DFT results

Task: estimate the PBEsol on HSE06 geometries result for Mg on B's site next to Mg on B's site in BN [F-43m] (charge 0, spin 1, about C2v symmetry, nucleus: B with 4 N at 1.50 to 1.63 Å, 3.44 Å from the atom with the most spin, mean of 2 alike) (remark: probably depends on the cell's size; a mean over unlike nuclei or directions).
Answer: ¹¹B isotropic HFCC -2.96 MHz, dipolar hyperfine coupling T of ¹¹B (A∥ = a$_{iso}$ + 2T) 0.34 MHz, boron-11 quadrupole coupling constant (QCC) -0.65 MHz and site spin magnetisation (Voronoi-cell integration) 0.002 electrons

Q: What does DD-PBE0 on HSE06 geometries give for the $\mathrm{B_{Al}}$–$\mathrm{N_{i}}$ complex in wurtzite aluminium nitride (charge +1, spin 1, about Cs symmetry, nucleus: B with 4 N at 1.61 to 1.63 Å, part of the defect, 1.62 Å from the atom with the most spin) (remark: the ground state is unsure)?
A: The ¹¹B isotropic HFCC is 12.8 MHz, the dipolar hyperfine coupling T of ¹¹B (A∥ = a$_{iso}$ + 2T) is 4.98 MHz, the boron-11 quadrupole coupling constant (QCC) is 1.22 MHz and the site spin magnetisation (Voronoi-cell integration) is 0.053 electrons.

Task: estimate the r²SCAN on HSE06 geometries result for the $\mathrm{B_{Si}}$–$\mathrm{Si_{Hf}}$ complex in zircon-type hafnium(IV) silicate (charge 0, spin 1/2, about C1 symmetry, nucleus: B with 3 O at 1.38 to 1.39 Å, part of the defect, 3.07 Å from the atom with the most spin) (remark: a lower, rearranged state exists; in a test radical the isotropic part was over 25% off the all-electron value).
Answer: ¹¹B isotropic HFCC -0.11 MHz and dipolar hyperfine coupling T of ¹¹B (A∥ = a$_{iso}$ + 2T) 0.66 MHz

Task: estimate the HSE06 result for the $\mathrm{B_{Si}}$–$\mathrm{Li_{i}}$ complex in low quartz (silicon(IV) oxide) (charge +1, spin 1/2, about C1 symmetry, nucleus: B with 3 O at 1.35 to 1.41 Å, part of the defect, 2.49 Å from the atom with the most spin) (remark: in a test radical the isotropic part was over 25% off the all-electron value).
Answer: ¹¹B isotropic HFCC -0.34 MHz and dipolar hyperfine coupling T of ¹¹B (A∥ = a$_{iso}$ + 2T) 1.25 MHz

Q: What does DD-PBE0 on HSE06 geometries give for the $\mathrm{B_{C}}$–$\mathrm{B_{Si}}$ complex in zinc-blende carborundum (3C polytype, charge +1, spin 1/2, about Cs symmetry, nucleus: B with 3 C at 1.64 Å, part of the defect, 2.51 Å from the atom with the most spin) (remark: probably depends on the cell's size)?
A: The ¹¹B isotropic HFCC is -1.97 MHz, the dipolar hyperfine coupling T of ¹¹B (A∥ = a$_{iso}$ + 2T) is -0.47 MHz, the boron-11 quadrupole coupling constant (QCC) is 3.80 MHz and the site spin magnetisation (Voronoi-cell integration) is 0.003 electrons.